DFT results

rhombohedral ordered Mg₀.₅Cd₀.₅Se₀.₅S₀.₅ (R3m)
functional: r²SCAN+rVV10
mean vibrational wavenumber of the Mg sublattice: 243 cm-1
mean vibrational wavenumber of the Cd sublattice: 104 cm-1
mean vibrational wavenumber of the Se sublattice: 152 cm-1
mean vibrational wavenumber of the S sublattice: 230 cm-1

hexagonal CoNb₄S₈ (P6₃/mmc)
functional: r2SCAN meta-GGA
mean vibrational wavenumber of the Co sublattice: 157 cm-1
mean vibrational wavenumber of the Nb sublattice: 204 cm-1
mean vibrational wavenumber of the S sublattice: 297 cm-1

Cd5ZnO6 (C2/m)
functional: r2SCAN meta-GGA
mean vibrational wavenumber of the Cd sublattice: 133 cm-1
mean vibrational wavenumber of the Zn sublattice: 143 cm-1
mean vibrational wavenumber of the O sublattice: 327 cm-1

rhombohedral YIn(BO₃)₂ (R-3)
functional: r2SCAN meta-GGA
mean vibrational wavenumber of the Y sublattice: 176 cm-1
mean vibrational wavenumber of the In sublattice: 172 cm-1
mean vibrational wavenumber of the B sublattice: 898 cm-1
mean vibrational wavenumber of the O sublattice: 498 cm-1

YMnO3 (P63cm)
functional: r²SCAN+U
mean vibrational wavenumber of the Y sublattice: 198 cm-1
mean vibrational wavenumber of the Mn sublattice: 252 cm-1
mean vibrational wavenumber of the O sublattice: 428 cm-1

cubic cobalt disulphide (CoS₂) (Pa-3)
functional: r2SCAN meta-GGA
mean vibrational wavenumber of the Co sublattice: 209 cm-1
mean vibrational wavenumber of the S sublattice: 294 cm-1

tetragonal BaMn₂Bi₂ (I4/mmm)
functional: r²SCAN+rVV10
mean vibrational wavenumber of the Ba sublattice: 65 cm-1
mean vibrational wavenumber of the Mn sublattice: 147 cm-1
mean vibrational wavenumber of the Bi sublattice: 77 cm-1

orthorhombic TaCrP (Pnma)
functional: r2SCAN meta-GGA
mean vibrational wavenumber of the Ta sublattice: 131 cm-1
mean vibrational wavenumber of the Cr sublattice: 272 cm-1
mean vibrational wavenumber of the P sublattice: 361 cm-1

zavaritskite (bismuthyl fluoride)
functional: r2SCAN meta-GGA
mean vibrational wavenumber of the Bi sublattice: 99 cm-1
mean vibrational wavenumber of the O sublattice: 342 cm-1
mean vibrational wavenumber of the F sublattice: 189 cm-1

orthorhombic YNiSn (Pnma)
functional: r2SCAN meta-GGA
mean vibrational wavenumber of the Y sublattice: 133 cm-1
mean vibrational wavenumber of the Ni sublattice: 145 cm-1
mean vibrational wavenumber of the Sn sublattice: 133 cm-1

orthorhombic dizinc stannate (Zn₂SnO₄) (Cmmm)
functional: r2SCAN meta-GGA
mean vibrational wavenumber of the Zn sublattice: 185 cm-1
mean vibrational wavenumber of the Sn sublattice: 205 cm-1
mean vibrational wavenumber of the O sublattice: 452 cm-1

Ba2Sr2Fe4O11 (Cmmm)
functional: r²SCAN+U
mean vibrational frequency: 282 cm-1
equivalent Debye temperature for the first phonon frequency moment: 541 K
largest phonon band gap: 0 cm-1
zero-point energy (ZPE): 52.4 meV per atom
specific heat at constant volume at 298 K: 0.470 J/g·K